Simulation summary

| compound | system | theory | remark | bond length O-Hf [Å] | bond length O-Hf (to the adsorbate) [Å] | hydrogen-bond length from H to its acceptor (accepted from O) [Å] |
|---|---|---|---|---|---|---|
| (-111)-oriented monoclinic HfO2 after surface hydroxylation (2.3 × 10¹⁴ terminal and 2.3 × 10¹⁴ bridging OH groups/cm²) | surface O atom (bonded to Hf, and to Hf of the adsorbate; accepting an H bond from O; level with the adsorbate-free surface's top heavy atom) beside the adsorbed product of the step O-Hf(NEtMe)3* → O-HfH(NEtMe)2* + MeN=CHMe (earlier: Hf(NEtMe)4 binds at O-H and loses NEtMe as HNEtMe), coverage = 0.76/nm2 | r2SCAN+rVV10 | the product may have lower forms | 2.06 | 1.90 | 2.03 |